Within DFT-r2SCAN, aluminium selenide (Al$_{2}$Se$_{3}$) (Cc) is found to have a Fröhlich coupling α of the electrons of 0.70, a binding of the electrons' large polaron of 24.0 meV, a Fröhlich coupling α of the holes of 1.66, a binding of the holes' large polaron of 60.3 meV, a mean energy of the longitudinal polar phonons of 34 meV and an electronic permittivity behind the polarons of 5.35.

CsGeI3 (R3m) was studied in DFT-r2SCAN, where its density equals 4.37 g/cm³ and its cohesive energy equals 2.60 eV/atom.